Simulation summary

Within HSE06, monoclinic In₃Al₃P₄As₂ (Cm) (remark: doubtful: it includes the strain energy of another functional's geometry) is found to have an E_mix (ref. In₃P₂As and Al₃P₂As, both Cm) of 17.06 meV/atom.